When substitutional As on the S site (site 6 of 7) in a sheet of Hf5S7Se3 (on 1 of 14 sublattice sites) is calculated with GGA-PBEsol (remark: doubtful), the net spin magnetization integrated over the cell is 0.252 μB and the maximum local spin moment is 0.037 μB.
We ran v2-sregTM on MnAgIn2S4 [I-42m] and found that its near-Fermi-level density of states (DOS, window half-width ≈ 0.4 eV) is 0.308 states/eV per atom, its spin polarization near the Fermi level is -52.59 % and its maximum local spin moment is 3.946 μB.
When BaSr4Ca [P4/mmm] is calculated with r²SCAN, the lattice constant a is 4.863 angstrom, the lattice parameter c is 13.98 angstrom, the mass density is 2.651 g cm⁻³, the mean nearest-neighbor separation is 4.122 angstrom and the minimum interatomic distance is 4.051 angstrom.
When a BaCaZn(110) slab [P4/mmm] (film thickness 10.9 Å) is calculated with r²SCAN, the mean nearest-neighbor separation is 3.214 angstrom, the z_max − z_min of the slab's atomic positions is 9.097 angstrom and the minimum interatomic distance is 3.076 angstrom.
We ran HSE on an InGa3P3Sb(11-20) slab [P3m1] (film thickness 4.0 Å) and found that its VBM depth below vacuum is 5.89 eV.
We ran HSE on InAl4N5 [I-4] and found that its mean atomic volume is 11.2 Å3/atom.
We ran MACE-MPA-0 (machine-learned potential) on Sc4ZrPd5 [P4/mmm] and found that its second-order elastic constant C44 is 39.43 GPa, its VRH Poisson's ratio is 0.370, its longitudinal wave velocity of the polycrystalline aggregate is 4.450 km/s, its polycrystalline transverse sound velocity is 2.021 km/s and its θ_D^el is 257.2 K.
We ran HSE on substitutional Se on the S site (site 1 of 5) in Mg2Pb2SnS5 [R3m] (on 1 of 15 sublattice sites) and found that its theoretical largest E_g near the Fermi energy is 0.788 eV and its theoretical HOMO-LUMO energy gap ΔE_HL is 0.788 eV.
We ran GGA-PBEsol on the (11-20) surface of Fe [P6/mmm] (3.8 Å film) and found that its magnetic moment per atom is 2.60 μB per atom.
We ran r²SCAN+rVV10 on Hf2NbVN4 [Cm] and found that its near-Fermi-level density of states (DOS, window half-width ≈ 0.2 eV) is 0.223 states/eV per atom.
When AgAlSiSe4 [I-4] is calculated with TASK, the directionally averaged hole effective mass (harmonic mean) is 0.981 m_e.
When a Pd6AgZn2(010) slab [Fmmm] (film thickness 10.9 Å) is calculated with r²SCAN, the electron work function is 4.85 eV.
We ran r²SCAN on the (11-20) surface of LiUO3 [R3c] (5.4 Å film) and found that its VBM depth below vacuum is 4.17 eV.
When substitutional Al on the Mg site (12-fold site) in Mg8LaZn4 [C2/m] (on 1 of 16 sublattice sites) is calculated with GGA-PBEsol, the near-Fermi-level density of states (DOS, window half-width ≈ 0.4 eV) is 0.363 states/eV per atom.
When a sheet of ScSiSe3 [R-3] (2 layers) is calculated with MACE-MPA-0+D3(BJ) (machine-learned potential), the cleavage energy E_cl is 0.36 J/m².
When the neutral Ti vacancy (site 2 of 2) in Ti6ZnBi [P-6m2] (supercell of 24 atoms) is calculated with MN15-L, the near-Fermi-level density of states (DOS, window half-width ≈ 0.4 eV) is 1.080 states/eV per atom.